Simulation summary

TlYS2 (R-3m) | a fit to the RPA's screening (on r²SCAN's bands) | inverse range of the screening: 1.24 Å⁻¹
Cs2Te (Pnma) | HSEsol, of the electrons alone, at long wavelengths | birefringence: 0.020 | refractive index: 1.962
Sc2SiO5 (P-1) | r2SCAN meta-GGA | density: 3.54 g/cm³ | energy above competing phases: 23 meV/atom | cohesive energy: 6.91 eV/atom [measured: Sc2SiO5 (monoclinic C2/c): density = 3.52 g/cm³ (single crystal)]
Li2BeI4 (I-42m) | r²SCAN+rVV10 | density: 3.83 g/cm³ | energy above competing phases: 12 meV/atom | cohesive energy: 2.90 eV/atom
Ag5Al6 (C2/m) | r2SCAN meta-GGA | shear modulus: 28 GPa | Young's modulus: 77 GPa
intermetallic Sc₄Zn(105) surface (#139) | r2SCAN meta-GGA | work function: 3.74 eV
intermetallic NdCu₄Ag (#216) | r2SCAN meta-GGA | bulk modulus: 112 GPa
bismuth telluride Bi₁₀Te₃ (#166) | HSE06+D3 | net moment: 0.00 μB per atom
ordered CdSe₀.₂S₀.₈ (#160) | r²SCAN+rVV10 | density: 4.98 g/cm³ | energy above competing phases: 7 meV/atom | cohesive energy: 2.93 eV/atom
scandium iridium oxide Sc₆Ir₂O (#225) | Meep, on r²SCAN | wire-grid extinction ratio at 248 nm: 24.7 dB | wire-grid transmittance at 248 nm: 45 %
sodium hafnium oxide Na₆Hf₂O₇ (#2) | DD-RSH-CAM with spin-orbit coupling | calculated band gap: 6.44 eV
Sb₄Te₃(10-14) surface (#166) | r²SCAN+rVV10 | surface energy: 0.46 J/m²
intermetallic Cs₈NaAu₆ (#148) | r2SCAN meta-GGA | calculated band gap: 0.00 eV
wurtzite-derived Zn₃MoN₄ | strained cells' levels (r²SCAN, without spin-orbit coupling) | holes' deformation potential: 1.0 eV
calcium tin oxide Ca₂Sn₃O₈ (#12) | Slack's formula on r²SCAN's elastic constants | lattice thermal conductivity at 300 K by Slack's formula: 4.4 W/(m K)
copper zinc gallium telluride CuZnGaTe₃ (#8), (51-2) surface | r2SCAN meta-GGA | surface energy: 0.37 J/m²
sodium lead oxide NaPb₃O₆ (#146) | vdW-DF-cx | volume: 14.8 Å³ per atom
strontium niobium oxide Sr₄Nb₂O₉ (#176) | HSE06 hybrid DFT | calculated band gap: 5.54 eV
Ca₂AsBr (#166) | r²SCAN+rVV10 | calculated band gap: 1.71 eV
ordered Mg₀.₂₅Zn₀.₇₅Se (#121) | r2SCAN meta-GGA | electronic permittivity by r2SCAN: 5.76
telluronevskite (Bi₃TeSe₂) | r²SCAN+rVV10 | net moment: 0.00 μB per atom
intermetallic Hf₅Ru₃ (#123) | HSE06, intrinsic part, bands filled at 300 K | spin Hall conductivity in HSE06: 192 ħ/e S/cm | spin Hall conductivity in HSE06 with the spin along its own flow: 86 ħ/e S/cm
Cu4Al7 (I4/mmm) | r2SCAN meta-GGA | density: 4.78 g/cm³ | energy above competing phases: 115 meV/atom | cohesive energy: 3.80 eV/atom | states at Fermi level: 0.36 per eV per atom
intermetallic YHf₂Ga₉ (#123) | r2SCAN meta-GGA | bulk modulus: 94 GPa
intermetallic Pt₃Ag₄ (#166), spin-orbit: if heavy | the bands' velocities (r²SCAN, with PBEsol's spin-orbit correction) | plasma energy in r2SCAN, with any correction for spin-orbit coupling: 6.18 eV
calcium indium phosphide CaIn₂P₂ (#194) | HSE06 hybrid DFT | birefringence at 248 nm on HSE06's bands: 0.527 | refractive index at 248 nm on HSE06's bands: 2.63
intermetallic Fe₄Ni₅ (#123) | r2SCAN meta-GGA | net moment: 1.69 μB per atom
ordered inverse spinel magnesium orthotitanate, temperature: 300 | r²SCAN+U | lattice thermal conductivity along c at 300 K by the Boltzmann equation in r2SCAN+U: 14.58 W/(m K)
NdTh2As3 (Immm) | r²SCAN+rVV10 | energy of formation: -1.69 eV per atom
samarium gold arsenide SmAuAs₂ (#62) | isotropic Eliashberg theory in r²SCAN | superconducting temperature by isotropic Eliashberg theory: 0.0 K
thorium (#225) | r2SCAN meta-GGA | calculated band gap: 0.00 eV [measured: band gap = 0 eV (a metal, no gap)]
magnesium chromium boride MgCrB₄ (#55) | r2SCAN meta-GGA | density: 3.67 g/cm³ | energy above competing phases: -21 meV/atom | cohesive energy: 5.27 eV/atom